With r²SCAN+rVV10, we obtain for CsPdI₂Br₆ (space group #5) a zz component of the Cs electric-field-gradient tensor in its principal axis system of -8.74 ×10²¹ V/m², a (Vxx − Vyy)/Vzz at the Cs site of 0.01, an absolute value of the nuclear quadrupole coupling constant of cesium of 0.725 MHz, a highest Cs NQR frequency of 0.155 MHz, a zz component of the I electric-field-gradient tensor in its principal axis system of 163 ×10²¹ V/m² and a (Vxx − Vyy)/Vzz at the I site of 0.05. Calculations on RuRh₅Pt₂ (space group #139) with r2SCAN meta-GGA yield a volume-normalized absorption cross section of a small nanosphere in water (400–700 nm) of 6.6 μm²/μm³ and a volume-normalized absorption cross section of a small nanosphere in water (700–1350 nm) of 1.4 μm²/μm³.